DFT results

| Formula | Space group | System | Functional | Remark | Result |
|---|---|---|---|---|---|
| Ni1 O8 V3 | C2, No. 5 | - | r2SCAN+U and HSE06 | - | total (electronic + ionic) dielectric constant 7 |
| Ba1 Mg1 O2 | P3_121, No. 152 | - | DFT-r2SCAN | signs depend on the cell's orientation | electronic contribution to the electro-optic coefficient r11 -0.88 pm/V; electronic contribution to the electro-optic coefficient r41 0.00 pm/V |
| Cu3 Sn1 | P6_3/mmc, No. 194 | at 300 K | DFT-r2SCAN | - | median free path ℓ of the phonons that carry heat 9.5 nm; median v_g of heat-carrying phonons 2.1 km s⁻¹; κ-weighted median phonon relaxation time 4.3 ps |
| Sr2ZnS3 | Pnma | electrons | r2SCAN + SOC | - | thermoelectric power at 300 K and a carrier density of 1e+18 cm⁻³ -413 uV/K; thermoelectric power at 300 K and a carrier density of 1e+19 cm⁻³ -222 uV/K; thermoelectric power at 300 K and a carrier density of 1e+20 cm⁻³ -76 uV/K |
| MgSiO3 | Pbcn | at 600 K | DFT-r2SCAN | - | κ_L,a 2.2 W/(m·K); lattice thermal conductivity κ_l in the b direction 2.3 W/(m·K); κ_ph ∥ c 5.1 W/(m·K) |
| Mn2HfSnO6 | R3 | - | r2SCAN+U | - | calculated E_g (nonpolar reference) 2.93 eV |
| Ruddlesden-Popper SrLa2Al2O7 | I4/mmm, No. 139 | at 300 K | DFT-r2SCAN | - | phonon frequency at which cumulative κ_lat reaches 50% of the total 80 cm^-1; phonon frequency at which cumulative κ_lat reaches 90% of the total 415 cm^-1 |
| Ga1 Nd3 O6 | Cmc2_1, No. 36 | - | DFT-r2SCAN | - | high-frequency relative permittivity 4.00; vibrational part of the static dielectric constant 10.2; n 2.00; birefringence 0.031; electronic zero-frequency reflectivity R(0) 0.111; electronic polarisability 17.8 Å³ per formula unit |
| Cd3 Se1 Te2 | Cc, No. 9 | - | r2SCAN + SOC | The undoped crystal's own electrons and holes change the coefficient by 10 μV/K or more up to 10¹⁸ per cm³ at 900 K, and the second set's often at heavier doping and lower temperature too. Those values hang on the gap, and on giving electrons and holes the same relaxation time. r2SCAN usually makes a gap too narrow. HSE06 gives these bands a gap of 1.23 eV | undoped electrical conductivity over relaxation time at 600 K 0.00062 ×10¹⁸ per Ω m s; undoped electrical conductivity over relaxation time at 900 K 0.020 ×10¹⁸ per Ω m s |
| B2 Hf1 O6 Sn1 | R-3, No. 148 | - | DFT-r2SCAN | without LO-TO splitting | top zone-centre optical mode 1245 cm^-1 |
| monoclinic FeNbO4 | P2/c, No. 13 | - | r2SCAN+U | - | single-axis rms displacement u_rms (Fe, 298 K) 0.067 Å; single-axis rms displacement u_rms (Nb, 298 K) 0.060 Å; single-axis rms displacement u_rms (O, 298 K) 0.074 Å |
| La4 Sb1 Se1 Te2 | P2/m, No. 10 | at 300 K | r2SCAN+rVV10 | metallic, and in good metals electrons carry most of the heat; the lattice part leaves out scattering by electrons, so may be too high | lattice thermal conductivity 15 W/(m·K); lattice thermal conductivity κ_pure of isotopically pure material 16 W/(m·K); κ_lat (grain size 100 nm) 9.2 W/(m·K); lattice component of thermal diffusivity 12 mm²/s; C_V 1.24 MJ/(m³ K); specific-heat-weighted anharmonic phonon linewidth in percent of frequency 0.63 |
| AgSnSeF | P4/nmm | - | r2SCAN + SOC | The undoped crystal's own electrons and holes change the coefficient by 10 μV/K or more up to 10¹⁸ per cm³ at 900 K, and the second set's often at heavier doping and lower temperature too. Those values hang on the gap, and on giving electrons and holes the same relaxation time. r2SCAN usually makes a gap too narrow. HSE06 gives these bands a gap of 1.60 eV | undoped electrical conductivity over relaxation time at 600 K 0.00021 ×10¹⁸ per Ω m s; undoped electrical conductivity over relaxation time at 900 K 0.019 ×10¹⁸ per Ω m s |
| Ga1 In3 O6 | Cmc2_1, No. 36 | - | r2SCAN + SOC | The undoped crystal's own electrons and holes change the coefficient by 10 μV/K or more up to 10¹⁸ per cm³ at 900 K, and the second set's often at heavier doping and lower temperature too. Those values hang on the gap, and on giving electrons and holes the same relaxation time. r2SCAN usually makes a gap too narrow. HSE06 gives these bands a gap of 2.24 eV | undoped electrical conductivity over relaxation time at 900 K 0.0032 ×10¹⁸ per Ω m s |
| S3 Se1 Zn4 | P-43m, No. 215 | - | DFT-r2SCAN | - | temperature coefficient of the band gap at 300 K -0.46 meV/K; zero-point motion correction to the bandgap -112 meV; band gap renormalization at 300 K -199 meV; change in band gap from 0 to 300 K -87 meV; mean optical dielectric constant 5.70 |
| Ga6 N1 Ta10 | P-31m, No. 162 | - | DFT-r2SCAN | - | Δa/a (%) per 1% ΔV/V 0.32; percentage change in lattice constant c for a volume change of 1% 0.35 |
| Br8 Hg2 Pd1 Rb2 | C2/m, No. 12 | - | r2SCAN+rVV10 | - | root mean square displacement (RMSD) of Pd along the crystallographic a axis at 298 K 0.135 Å; √⟨u_b²⟩ of Pd at 298 K 0.128 Å; Pd c-axis RMS displacement at 298 K 0.142 Å; root mean square displacement (RMSD) of Br along the crystallographic a axis at 298 K 0.152 Å; √⟨u_b²⟩ of Br at 298 K 0.204 Å; Br c-axis RMS displacement at 298 K 0.176 Å |
| Fe2 Mo1 O9 Sr3 | C2/m, No. 12 | - | r2SCAN+U and PBEsol+U | - | high-frequency relative permittivity 6.50; vibrational part of the static dielectric constant 43.2; n 2.55; birefringence 0.035; electronic zero-frequency reflectivity R(0) 0.191; electronic polarisability 28.4 Å³ per formula unit |
| Cr1 Li1 O8 W2 | C2/c, No. 15 | at 600 K | r2SCAN+U | - | lattice thermal conductivity 2.8 W/(m·K); lattice thermal conductivity κ_pure of isotopically pure material 2.8 W/(m·K); κ_lat (grain size 100 nm) 2.4 W/(m·K); lattice component of thermal diffusivity 0.80 mm²/s; C_V 3.51 MJ/(m³ K); specific-heat-weighted anharmonic phonon linewidth in percent of frequency 5.9 |
| Mg3Cu2Zn2P4 | P-3m1 | - | r2SCAN + SOC | The undoped crystal's own electrons and holes change the coefficient by 10 μV/K or more up to 10²⁰ per cm³ at 300 K, up to 10²⁰ at 600 K and up to 10²⁰ at 900 K, and the second set's often at heavier doping and lower temperature too. Those values, of which some even have their sign reversed, hang on the overlap, and on giving electrons and holes the same relaxation time. r2SCAN can close a real gap. HSE06 gives these bands a gap of 0.13 eV | undoped electrical conductivity over relaxation time at 300 K 14 ×10¹⁸ per Ω m s; undoped electrical conductivity over relaxation time at 600 K 18 ×10¹⁸ per Ω m s; undoped electrical conductivity over relaxation time at 900 K 22 ×10¹⁸ per Ω m s |
| SnSbF5 | Cc | - | DFT-r2SCAN | - | hole Fröhlich coupling constant 7.74; mean polar LO phonon energy 44 meV |
| PbFCl-type NdSF | - | - | r2SCAN + SOC | - | intrinsic thermopower at 900 K -453 uV/K |
| Al1 Ga1 P2 | R3m, No. 160 | holes | r2SCAN + SOC | - | largest ratio of power factor to scattering time at 300 K 17 ×10¹⁰ W/(m K² s); largest ratio of power factor to scattering time at 600 K 50 ×10¹⁰ W/(m K² s); largest ratio of power factor to scattering time at 900 K 87 ×10¹⁰ W/(m K² s) |
| O9 P2 Sr2 Te1 | P-1, No. 2 | holes | r2SCAN + SOC | The holes are so heavy that they may hop rather than move in bands, which the calculation assumes | thermoelectric power at 600 K and a carrier density of 1e+18 cm⁻³ 739 uV/K; thermoelectric power at 600 K and a carrier density of 1e+19 cm⁻³ 541 uV/K; thermoelectric power at 600 K and a carrier density of 1e+20 cm⁻³ 342 uV/K; thermoelectric power at 600 K and a carrier density of 1e+21 cm⁻³ 142 uV/K |